{"formula": "PbZnSeTe", "sg": "P3m1", "case": "sheet, 2 layers", "xc": "r²SCAN+rVV10", "remark": "doubtful", "electron affinity [eV]": 4.78}
{"formula": "Na5HCl4(11-20) surface", "sg": "#166", "case": "film thickness 3.9 Å", "xc": "hybrid DFT (HSE06)", "electron affinity [eV]": 1.48}
{"formula": "Sr2CdTeO6", "sg": "C2/m", "case": "(010) surface, 8.6 Å film", "xc": "HSEsol", "electron affinity [eV]": 4.33}
{"formula": "ordered Mg0.25Cd0.75S0.75Se0.25(11-20) surface", "sg": "#156", "case": "film thickness 6.2 Å", "xc": "DFT-LDA", "electron affinity [eV]": 4.13}
{"formula": "ordered Mg0.5Hg0.5O(001) surface", "sg": "#15", "case": "film thickness 10.7 Å", "xc": "hybrid DFT (HSE06)", "electron affinity [eV]": 2.92}
{"formula": "Cd4ZnS4Se", "sg": "R3m", "case": "(11-20) surface, 4.1 Å film", "xc": "r²SCAN+D4", "electron affinity [eV]": 3.66}
{"formula": "InS (indium monosulfide)", "sg": "#166", "case": "two-dimensional (2D) nanosheet, 4 monolayers", "xc": "HSE06+D3", "electron affinity [eV]": 4.45}
{"formula": "LiMgInO3(010) surface", "sg": "#44", "case": "film thickness 4.3 Å", "xc": "DFT (PBEsol)", "electron affinity [eV]": 3.36}
{"formula": "ScInS3", "case": "two-dimensional (2D) nanosheet", "xc": "HSE12s", "electron affinity [eV]": 4.06}
{"formula": "Sr2AuN", "sg": "R3m", "case": "(11-20) surface, 7.6 Å film", "xc": "DFT-LDA", "electron affinity [eV]": 2.23}
{"formula": "ordered GeS0.25Se0.75", "sg": "#11", "case": "two-dimensional (2D) nanosheet, 3 monolayers", "xc": "DFT-LDA", "electron affinity [eV]": 3.97}
{"formula": "CdSnSb2", "case": "(110) film, about 14 Å thick, with P for the outermost Sb", "xc": "DFT (r2SCAN)", "electron affinity [eV]": 4.42}
{"formula": "HgGeS", "case": "(11-20) slab, around 9 angstroms thick, outermost germanium swapped out for silicon", "xc": "hybrid DFT (HSE06)", "electron affinity [eV]": 4.55}
{"formula": "BaAu2SiSe4", "sg": "I222", "case": "(001) surface, 8.2 Å film", "xc": "hybrid DFT (HSE06)", "electron affinity [eV]": 3.39}
{"formula": "Ge2AlTaO6", "sg": "R3", "case": "sheet, 2 layers", "xc": "vdW-DF-C09", "remark": "doubtful", "electron affinity [eV]": 3.17}
{"formula": "ScBiO3(001) surface", "sg": "#14", "case": "film thickness 7.5 Å", "xc": "DFT (r2SCAN)", "electron affinity [eV]": 2.32}
{"formula": "HfS2 (hafnium disulfide)", "case": "Ti substituting for Hf (Ti_Hf) in a sheet, x_Ti = 11.1%", "xc": "hybrid DFT (HSE06)", "electron affinity [eV]": 5.06}
{"formula": "CsCuF3(101) surface", "sg": "#127", "case": "film thickness 6.7 Å", "xc": "DFT (r2SCAN)", "electron affinity [eV]": 4.97}
{"formula": "GeS2", "sg": "Fdd2", "case": "(100) surface, 9.2 Å film", "xc": "N12-SX", "electron affinity [eV]": 3.59}
{"formula": "Rb3RhH6(110) surface", "sg": "#225", "case": "film thickness 12.2 Å", "xc": "MS0", "electron affinity [eV]": 1.20}
{"formula": "NaScGe2O6 pyroxene(001) surface", "case": "film thickness 8.0 Å", "xc": "DFT (r2SCAN)", "electron affinity [eV]": 3.73}
{"formula": "Cu2SnS3 (dicopper tin trisulfide)", "sg": "#36", "case": "(110) facet, film thickness 11.4 Å", "xc": "r²SCAN+D3(BJ)", "electron affinity [eV]": 4.68}
{"formula": "SrAl2TiO6(001) surface", "sg": "#15", "case": "film thickness 8.3 Å", "xc": "DFT (PBEsol)", "electron affinity [eV]": 3.40}
{"formula": "ordered Mg0.5Cd0.5Te(110) surface", "sg": "#26", "case": "film thickness 15.8 Å", "xc": "HSE12s", "electron affinity [eV]": 3.48}
{"formula": "LaCO(010) surface", "sg": "#12", "case": "film thickness 4.0 Å", "xc": "HSE06+D3(BJ)", "electron affinity [eV]": 1.08}
{"formula": "ordered PbS0.75Se0.25(010) surface", "sg": "#11", "case": "film thickness 10.5 Å", "xc": "BLYP", "electron affinity [eV]": 3.48}
{"formula": "Pb4O2SBr2", "sg": "#12", "case": "two-dimensional (2D) nanosheet, 2 monolayers", "xc": "HLE16", "electron affinity [eV]": 4.00}
{"formula": "LiC2HO2(010) surface", "sg": "#2", "case": "film thickness 9.4 Å", "xc": "vdW-DF-C09", "electron affinity [eV]": 3.72}
{"formula": "Cs2KI3(10-10) surface", "sg": "#164", "case": "film thickness 13.6 Å", "xc": "DFT (PBEsol)", "electron affinity [eV]": 2.28}
{"formula": "ordered Rb0.5Li0.5Br(100) surface", "sg": "#71", "case": "film thickness 4.3 Å", "xc": "r²SCAN+D3(BJ)", "electron affinity [eV]": 1.25}
{"formula": "ordered HfSSe0.5Te0.5", "sg": "#6", "case": "two-dimensional (2D) nanosheet, 2 monolayers", "xc": "DFT (r2SCAN)", "remark": "doubtful", "electron affinity [eV]": 5.16}
{"formula": "YAlO3 (yttrium orthoaluminate)", "sg": "#26", "case": "(110) facet, film thickness 11.8 Å", "xc": "DFT (r2SCAN)", "electron affinity [eV]": 1.97}